First-principles data

At the SOGGA11 level, Ta5Mo4Fe [P4/mmm] shows a density of states within about 0.4 eV of the Fermi level of 0.708 states/eV per atom, a spin polarisation near the Fermi level of 5.44 % and a largest spin moment on one atom of 0.720 μB.

According to r2SCAN, Pb substituting for Sr (site 3 of 3) in Sr7Bi3O2 [I4/mmm] (1 in 14) has a density of states within about 0.4 eV of the Fermi level of 0.245 states/eV per atom.

At the SG4 level, Mo7Ag [P4/mmm] shows a density of states within about 0.4 eV of the Fermi level of 0.833 states/eV per atom.

At the HSE06 level, PdCu2Zn3 [P4/mmm] shows a density of states within about 0.4 eV of the Fermi level of 0.247 states/eV per atom.